Calculated properties

Crystal & Symmetry & Case & Method & Remark & Result \\
\hline
MgScPtCu & F-43m & point defect V_Cu×, supercell of 32 atoms & HSE06 & - & electronic density of states near the Fermi level (within about 0.4 eV) 0.483 states/eV per atom \\
Sn₃SiSeO₇ & C2 & - & HSE06 & doubtful: it includes the strain energy of another functional's geometry & mixing energy relative to Sn₃SiO₈ and Sn₃SiSe₈ in the C222 structure 181.9 meV atom⁻¹ \\
Li₂PdBr₆ & P-31m & two-dimensional (2D) nanosheet, 3-layer slab & HSE06+D3 & - & average nearest-neighbour interatomic distance 2.514 Å; distance between the outermost atomic planes 15.55 Å; average spacing between adjacent layers 6.336 Å \\
(100)-oriented CaRuRhAs₂ surface & I-4m2 & d_slab = 4.1 Å & MS-B86bl & doubtful: it includes the strain energy of another functional's geometry & surface energy per unit area 1.23 J m-2 \\